First-principles data

[RPBE//r²SCAN+rVV10] dimerized Ge(100)-(2×1), θ(H) = 1 ML, one H on every dimer atom, reaction Ge-H* + Zr(NMe2)4 → Ge-Zr(NMe2)3* + HNMe2 (ligand exchange on a hydrogen-ended surface), slab model with a 1.28 nm² lateral cell (remark: not checked against measurements): barrier height referenced to the adsorbed state = 0.08 eV, transition-state energy relative to the separated reactants = 0.77 eV, reverse barrier (largest rise from a minimum to a saddle) = 0.30 eV, energetic span of the reaction path, desorption included (largest rise from any state to a later one) = 0.77 eV
[rev-vdW-DF2//r²SCAN+rVV10] uncovered (110) surface of SnO2 in the rutile structure, ligand transfer O* + SiF4 → O-SiF3* + F*, which hands F to a top Sn atom (originally bonded to 5 O), periodic surface cell, 1.29 nm² in area (remark: not checked against measurements; sensitive to the slab's thickness): E(TS) − E(adsorbed state) = 0.00 eV, transition-state energy relative to the separated reactants = -0.60 eV, Ea,rev = 0.86 eV, overall activation energy, taken as the largest climb from any state to a later one = 0.00 eV
[HSE06-D3(BJ)//r²SCAN+rVV10 with a ωB97M-V cluster correction] α-cristobalite SiO2(101) with 4.9 single silanols per nm², reaction O-SiCl3* + N2H4 → O-SiCl2(NHNH2)* + HCl (co-reactant's ligand exchange; following O-H* + SiCl4 → O-SiCl3* + HCl; the grafted Si is bonded to one O of the surface), 1.63 nm² cell (remark: r2SCAN+rVV10 missed its lab check on barriers; a lower path may exist): E_act (adsorbed reactants → TS) = 0.95 eV, transition-state energy relative to the separated reactants = -0.04 eV, transition-state energy relative to the adsorbed products = 0.30 eV, overall barrier for reaction and desorption, taken as the largest uphill energy difference from any earlier to any later state = 1.03 eV
[RPBE//r²SCAN+rVV10] otherwise bare Si(001)-2×1 surface with rebonded SB-type steps, reaction SiH2CH3* → SiH2* + CH3* (decomposition of an adsorbed fragment; the group's CH3 moves to a surface Si atom that is two bonds from its site, and its Si atom bonds to a surface Si atom that is bonded to its site) at two neighbouring rebonded atoms at a step's foot (Si-SiH2CH3 and Si-H), slab model with a 4.73 nm² lateral cell (remark: r2SCAN+rVV10 missed its lab check on barriers; a bare dimer is flat rather than buckled in some state; its electronic state is in doubt; the steps were kept buckled, though a level form with spins is lower in some methods): activation energy Ea = 1.19 eV, reverse reaction barrier = 1.73 eV
[r²SCAN+rVV10] Si-H/NH-terminated β-Si3N4(0001) at 6.0 and 6.0 nm⁻² respectively, etch step (*N)2(*NH)SiH + H2O(g) → (*N)2(*NH)Si(OH) + H2(g) (H2O replacing H), simulation box with 1.50 nm² in-plane area (remark: this method missed its lab check on barriers): E_act (adsorbed reactants → TS) = 1.72 eV, transition-state energy relative to the separated reactants = 1.30 eV, transition-state energy relative to the adsorbed products = 2.45 eV, overall reaction barrier, taken as the greatest climb from any state to a later one on the energy profile including desorption = 1.72 eV
[HSE06-D3(BJ)//r²SCAN+rVV10 with a ωB97M-V cluster correction] otherwise H-covered Si(110), reaction SnCl3* + H* → SnCl2* + HCl(g) (elimination from an adsorbed fragment; the group's Cl leaves with the other site's H, and its Sn atom bonds to that site) at two bonded surface atoms (Ge-SnCl3 and Ge-H), 1.25 nm² cell (remark: not checked against measurements; no saddle was found): Ea = 2.29 eV, overall barrier for reaction and desorption, taken as the largest uphill energy difference from any earlier to any later state = 2.29 eV
[r²SCAN+rVV10] hydroxylated α-Al2O3(0001) with 15.3 bridging OH per nm², reaction O-H* + Si3H8 → O-SiH2(SiH3)* + SiH4 (first ligand exchange), simulation box cross-sectional area: 1.37 nm2 (remark: this method missed its lab check on barriers): E_act (adsorbed reactants → TS) = 1.53 eV, transition-state energy relative to the separated reactants = 0.99 eV, transition-state energy relative to the adsorbed products = 0.82 eV, overall barrier for reaction and desorption, taken as the largest uphill energy difference from any earlier to any later state = 1.53 eV
[r²SCAN+rVV10] hydroxylated (0001) surface of hexagonal La2O3 with 10.0 OH groups per nm², reaction O-Zr(NMe2)3* + H2O → O-Zr(NMe2)2(OH)* + HNMe2 (co-reactant's ligand exchange; following O-H* + Zr(NMe2)4 → O-Zr(NMe2)3* + HNMe2; the grafted Zr is bonded to one O and two OH of the surface), slab model with a 1.20 nm² lateral cell (remark: this method missed its lab check on barriers; a higher saddle may lie on the way; the saddle covers only a later part of the step): energy barrier measured from the start of the path = 0.46 eV, transition-state energy relative to the separated reactants = -0.87 eV, energetic span of the reaction path, desorption included (largest rise from any state to a later one) = 0.67 eV
[rev-vdW-DF2//r²SCAN+rVV10] H-covered Ge(001)-2×1, reaction GeCl2(g) + H* → GeHCl2* (insertion in a surface bond) at a surface Sn atom next to Ge, 2.56 nm² cell (remark: not checked against measurements): barrier height referenced to the adsorbed state = 1.01 eV, transition-state energy relative to the separated reactants = 0.30 eV, reverse reaction barrier = 1.31 eV, overall reaction barrier, maximum energy rise from any state to a subsequent state = 1.01 eV
[ωB97M-V//r²SCAN+rVV10] LaF3(0001), ligand transfer F* + Al(C2H5)3 → C2H5* + AlF(C2H5)2, which hands C2H5 to a top La atom (originally bonded to 9 F), 1.33 nm² cell (remark: r2SCAN+rVV10 missed its lab check on barriers; a higher saddle may lie on the way; a lower path may exist): E(TS) − E(adsorbed state) = 1.61 eV, transition-state energy relative to the separated reactants = -0.10 eV, ETS − E_products(ads) = 0.31 eV, effective barrier including desorption, defined as the largest rise from any state to a later state = 2.54 eV
[rev-vdW-DF2//r²SCAN+rVV10] TiN(111) terminated by a full NH layer at the next N lattice sites, reaction N-TiI3* + NH3 → N-TiI2(NH2)* + HI (co-reactant's ligand exchange; following N-H* + TiI4 → N-TiI3* + HI; the grafted Ti is bonded to one N and two NH of the surface), slab model with a 0.93 nm² lateral cell (remark: r2SCAN+rVV10 missed its lab check on barriers; a higher saddle may lie on the way; the reference surface isn't in its lowest form): barrier height referenced to the adsorbed state = 1.79 eV, transition-state energy relative to the separated reactants = 1.06 eV, reverse activation energy from an intermediate = 0.27 eV, energetic span of the reaction path, desorption included (largest rise from any state to a later one) = 1.94 eV
[RPBE//r²SCAN+rVV10] bare bixbyite In2O3(111), ligand transfer O* + COF2 → O-COF* + F*, which hands F to a top In atom (originally bonded to 5 O), 1.78 nm² cell (remark: not checked against measurements; a barrierless path may exist; a higher saddle may lie on the way; the saddle covers only a later part of the step): E(TS) − E(adsorbed state) = 0.02 eV, transition-state energy relative to the separated reactants = -0.20 eV